Computed values

| Crystal | Space group | System | Method | Volume [A^3/atom] |
|---|---|---|---|---|
| trigonal ordered W0.5Mo0.5N | #156 | +1.5% (10-10) biaxial strain | LDA | 12 |